{"compound": "ZnRhF₆", "space_group": "R3̄", "system": "(0001) surface, Zn-terminated, with 3 F beneath, from the bulk band edges", "method": "HSE", "electron affinity (EA) [eV]": 8.78}
{"compound": "AgCrSe2", "space_group": "R3m", "system": "(10-14) surface, ending in half a plane of Ag over Se, from the bulk band edges", "method": "r²SCAN", "electron affinity (EA) [eV]": 4.40}
{"compound": "BaPd2Se4", "space_group": "P21/m", "system": "(201) surface, ending in Se (out of BaPdSe) over 3 Se, BaPd (out of BaPdSe) and 2 Pd, from the bulk band edges", "method": "r2SCAN+rVV10", "electron affinity (EA) [eV]": 4.42}
{"compound": "Ba₂ZnSbP", "space_group": "P2₁/m", "system": "(001) surface, Ba-terminated, with Sb beneath, from the bulk band edges", "method": "r2SCAN+rVV10", "electron affinity (EA) [eV]": 1.71}
{"compound": "Ca₃CoIrO₆", "space_group": "R3̄c", "system": "(101̄1) surface, Ca-terminated, with O beneath, from the bulk band edges", "method": "r²SCAN", "electron affinity (EA) [eV]": 3.53}
{"compound": "SrIrTeO₆", "space_group": "P312", "system": "(101̄1) surface, terminated by 2 O, with Ir beneath, from the bulk band edges", "method": "r²SCAN", "electron affinity (EA) [eV]": 4.60}
{"compound": "La₄As₂O₃S₆", "space_group": "Iba2", "system": "(110) surface, S-terminated, with As and S beneath, from the bulk band edges", "method": "r²SCAN", "electron affinity (EA) [eV]": 3.51}
{"compound": "AlMoO₄", "space_group": "Cmmm", "system": "(010) surface, O-terminated, with AlMoO₂ beneath, from the bulk band edges", "method": "r2SCAN+U", "electron affinity (EA) [eV]": 5.16}
{"compound": "NaInS₂", "space_group": "R3̄m", "system": "(011̄2) surface, S-terminated, with NaIn beneath, from the bulk band edges", "method": "HSE", "electron affinity (EA) [eV]": 4.41}
{"compound": "AgGaS₂", "space_group": "Pna2₁", "system": "(010) surface, S-terminated, with AgGa beneath, from the bulk band edges", "method": "HSE", "electron affinity (EA) [eV]": 4.24}
{"compound": "CdGaSbS", "space_group": "R3m", "system": "(112̄0) surface, CdGaSbS-terminated, with CdGaSbS beneath, from the bulk band edges", "method": "r2SCAN+rVV10", "electron affinity (EA) [eV]": 4.34}
{"compound": "MgCd₃Te₄", "space_group": "Amm2", "system": "(100) surface, MgCdTe₂-terminated, with Cd₂Te₂ beneath, from the bulk band edges", "method": "HSE", "electron affinity (EA) [eV]": 3.93}